DFT results

At the harmonic transition-state theory on rev-vdW-DF2 level, the elementary step MoOCl$_3$* → MoCl$_3$* + O* on H-covered Mo(110) with 10.7 preadsorbed H atoms per nm² (simulation cell of 1.12 nm² in the surface plane) (remark: this method missed its lab check on clean surfaces' barriers; may be too fast, as any rise to the separated fragments isn't counted) shows a common logarithm of the reaction probability per surface collision from the gas phase at 300 °C, layer blocking not included of 0.0. At the r²SCAN + one-dimensional multiphonon theory with HSE06 coupling level, the Si–H complex ($\mathrm{Si_{Al}}$–$\mathrm{H_{i}}$) in alpha-Al$_2$O$_3$ [R$\bar{3}$c] (net magnetization 1 μB (q = +1), 0 μB (q = 0), metastable geometry for q = +1) (remark: one charge is never the lowest (negative U); other routes probably dominate; such values missed their lab check badly, and real capture can be far faster) shows a σ$_n$(T = 300 K) for direct multiphonon capture of an electron at a defect of charge +1 of 2e-14 cm². According to transition-state theory with Eckart tunneling on PW6B95-D3(BJ)//ωB97X-D3(BJ), the gas-phase abstraction Ti(N(CH3)2)2Cl2 + O → Ti(CH3NCH2)(N(CH3)2)Cl2 + OH (remark: not checked against measurements; in ωB97M-V at 300 °C it's limited by collisions, so only an upper bound; overstated, as the saddle lies below the reactants; the pair may be trapped as a complex) has a log₁₀ of the second-order rate constant (cm³ molecule⁻¹ s⁻¹) in the infinite-pressure limit at 100 °C of -9.2, a log₁₀ of the second-order rate constant (cm³ molecule⁻¹ s⁻¹) in the infinite-pressure limit at 200 °C of -9.2, a log₁₀ of the second-order rate constant (cm³ molecule⁻¹ s⁻¹) in the infinite-pressure limit at 300 °C of -9.1 and a log₁₀ of the second-order rate constant (cm³ molecule⁻¹ s⁻¹) in the infinite-pressure limit at 400 °C of -9.1. According to HSE06 + one-dimensional multiphonon theory, the Al–B complex ($\mathrm{Al_{Si}}$–$\mathrm{B_{Si}}$) in Si (M$_{tot}$ = 1 μ_B at q = -1, M$_{tot}$ = 0 μ_B at q = -2) (remark: the pair isn't bound at some charges; from an extrapolated curve; other routes probably dominate; such values missed their lab check badly, and real capture can be far faster) has a σ$_p$(T = 300 K) for direct multiphonon capture of a hole at a defect of charge -2 of 5.9e-15 cm², a σ$_p$(T = 150 K) for direct multiphonon capture of a hole at a defect of charge -2 of 4.6e-15 cm², a σ$_p$(T = 450 K) for direct multiphonon capture of a hole at a defect of charge -2 of 9.5e-15 cm², a hole capture coefficient C$_p$ at 300 K by direct multiphonon capture, initial charge state -2 of 9.1e-08 cm³/s and a local Arrhenius activation energy of the cross-section for capturing a hole at charge -2, near 300 K of 0.02 eV. According to ωB97M-V/SMD//B3LYP-D4, the first intermediate in the aqueous cleavage of the Si-B bond of SiF3-BH3⁻ (a cluster model of boron-doped silicon) by F⁻ (3 further explicit waters, etchant at 1 mol/L, associative path; at this point: adduct) (remark: continuum solvation is poor at so high a charge) has a Wiberg index of the scissile Si–B bond to the leaving group of 0.95, an IAO charge on the central Si atom of 1.70 e, a charge of the departing B atom in the intrinsic atomic orbital basis of -0.85 e and a WBI of the newly formed Si–O bond of 0.61. According to HSE06 at r²SCAN's lattice, the Al–C complex ($\mathrm{Al_{Si}}$–$\mathrm{C_{N}}$) in sinoite (Si$_2$N$_2$O) (charge 0, C1 symmetry, local vibrational mode: the only one, in a phonon gap) (remark: its lab check passed, but had no case like this) has a harmonic vibrational frequency of 833 1/cm. At the HISS level, a V_O–Cl complex near the o-Hf$_{0.5}$Zr$_{0.5}$O$_2$(100)/a-Al$_2$O$_3$ interface (at a depth of 0.0 Å in amorphous Al$_2$O$_3$ from interface 1) (remark: one site in one model; not checked against measurements) shows an energy required to remove the Cl atom to a free neutral atom at fixed defect charge +1 of 2.96 eV, an energy required to remove the Cl atom to a free neutral atom at fixed defect charge 0 of 2.35 eV, an energy required to remove the Cl atom to a free neutral atom at fixed defect charge -1 of 2.28 eV, an energy required to remove the Cl atom to a free neutral atom at fixed defect charge -2 of 2.65 eV and a binding energy (positive if bound) relative to a free Cl atom (Fermi level at the CBM of orthorhombic Hf0.5Zr0.5O2) of 2.52 eV. According to r²SCAN+rVV10, the etch step (*Ge)GeH2F + HF(g) → *GeH + GeH2F2(g) (HF breaking the last Ge-Ge back bond) on Ge(111) surface with each topmost Ge atom bonded to one H atom (periodic slab with a lateral area of 1.25 nm²) (remark: not checked against measurements) has an adsorption energy ΔE$_{ads}$ of the unreacted species (more negative = more strongly bound) of -0.44 eV, an energy of the separated products relative to the separated reactants of -0.04 eV, an energy change on forming the adsorbed products from the separated reactants of -0.18 eV and an E$_{des}$ of the gaseous product of 0.14 eV. At the HSE06 on r²SCAN geometries level, an O atom (bonded to 3 Ga at 1.88 to 1.96 Å) in amorphous Ga$_2$O$_3$ (sample 8, generated by quenching, no defect introduced) (remark: such values missed their lab check; a learned potential made the glass) shows a ¹⁷O quadrupole coupling C_Q (eQV_zz/h) of 3.33 MHz. At the rev-vdW-DF2 level, CH2CHCH adsorbed on Si-terminated MnP-type RhSi(011) (axes b < a < c) precovered with 10.1 Si per nm² (1.58 nm² cell) (remark: this method missed its lab check on clean surfaces; the search may have missed a lower arrangement of the layer) shows a ΔE$_{form}$ (ref. CH$_4$(g) and H$_2$(g)) of 2.05 eV and an E$_{ads}$ − E$_{ads}$(clean surface), positive if weaker of -0.51 eV. At the DFT (r2SCAN) level, O vacancy with 2 added H atoms near the amorphous HfO$_2$/amorphous SiO$_2$ interface (at a depth of 1.5 Å in amorphous SiO$_2$ from interface 1) (remark: one site in one model; not checked against measurements) shows a reaction energy of passivation with H$_2$ as the atomic reservoir, E$_F$ at midgap of amorphous HfO$_2$ (negative if exothermic) of -0.59 eV. At the LAK with a full core hole on r²SCAN geometries level, an O atom (neighbours Ga at 1.83 Å (which has 4 O), Zn at 1.97 Å (4 O), In at 2.05 Å (5 O), Zn at 2.42 Å (6 O)) in a-InGaZnO (In:Ga:Zn = 3:1:2) (quenched, defect-free, sample ID 6, 1 eV broadening applied, energy calibrant: measured ZnO peak) (remark: not checked against measurements; a learned potential made the glass) shows an O K-edge absorption cross section at the 1st of 2 peaks of 1.11 Mb and a σ$_{abs}$ at O K-edge peak 2 of 2 of 0.62 Mb.